Calculated properties

[r²SCAN] Li2Pb2Te3 (#166), carriers: holes, per-atom: 0.1: r2SCAN superconducting transition temperature at a doping of 0.1 holes per atom = 3.1 K, Tc (anisotropic, r2SCAN, 0.1 holes/atom) = 3.5 K, r2SCAN electron-phonon coupling constant λ at a doping of 0.1 holes per atom = 0.76, logarithmic average phonon frequency ω_log at 0.1 holes per atom in r2SCAN = 7.1 meV
[r²SCAN] InNa2S4Sc (#166), carriers: holes, per-atom: 0.1: r2SCAN superconducting transition temperature at a doping of 0.1 holes per atom = 0.0 K, Tc (anisotropic, r2SCAN, 0.1 holes/atom) = 0.1 K, r2SCAN electron-phonon coupling constant λ at a doping of 0.1 holes per atom = 0.29, logarithmic average phonon frequency ω_log at 0.1 holes per atom in r2SCAN = 14.4 meV
[r²SCAN] InPSi8 (#160), carriers: holes, per-atom: 0.1: r2SCAN superconducting transition temperature at a doping of 0.1 holes per atom = 0.5 K, Tc (anisotropic, r2SCAN, 0.1 holes/atom) = 0.5 K, r2SCAN electron-phonon coupling constant λ at a doping of 0.1 holes per atom = 0.36, logarithmic average phonon frequency ω_log at 0.1 holes per atom in r2SCAN = 25.3 meV
[r²SCAN] BeGeN2 (#122), carriers: holes, per-atom: 0.1: r2SCAN superconducting transition temperature at a doping of 0.1 holes per atom = 2.7 K, Tc (anisotropic, r2SCAN, 0.1 holes/atom) = 2.8 K, r2SCAN electron-phonon coupling constant λ at a doping of 0.1 holes per atom = 0.41, logarithmic average phonon frequency ω_log at 0.1 holes per atom in r2SCAN = 54.0 meV
[r²SCAN] SnSe2 (stannic selenide) (#164), carriers: holes, per-atom: 0.1: r2SCAN superconducting transition temperature at a doping of 0.1 holes per atom = 0.4 K, Tc (anisotropic, r2SCAN, 0.1 holes/atom) = 0.4 K, r2SCAN electron-phonon coupling constant λ at a doping of 0.1 holes per atom = 0.45, logarithmic average phonon frequency ω_log at 0.1 holes per atom in r2SCAN = 6.0 meV
[r²SCAN] As2Be2Li4S (#164), carriers: holes, per-atom: 0.1: r2SCAN superconducting transition temperature at a doping of 0.1 holes per atom = 12.7 K, Tc (anisotropic, r2SCAN, 0.1 holes/atom) = 12.8 K, r2SCAN electron-phonon coupling constant λ at a doping of 0.1 holes per atom = 1.03, logarithmic average phonon frequency ω_log at 0.1 holes per atom in r2SCAN = 15.1 meV
[r²SCAN] Li2BiSbSe4 (R-3m), carriers: holes, per-atom: 0.1: r2SCAN superconducting transition temperature at a doping of 0.1 holes per atom = 14.1 K, Tc (anisotropic, r2SCAN, 0.1 holes/atom) = 15.0 K, r2SCAN electron-phonon coupling constant λ at a doping of 0.1 holes per atom = 2.43, logarithmic average phonon frequency ω_log at 0.1 holes per atom in r2SCAN = 5.7 meV
[r²SCAN] beta-AsLiSe2, carriers: holes, per-atom: 0.1 (remark: the doped crystal may be unstable): r2SCAN superconducting transition temperature at a doping of 0.1 holes per atom = 5.0 K, Tc (anisotropic, r2SCAN, 0.1 holes/atom) = 5.7 K, r2SCAN electron-phonon coupling constant λ at a doping of 0.1 holes per atom = 0.96, logarithmic average phonon frequency ω_log at 0.1 holes per atom in r2SCAN = 6.9 meV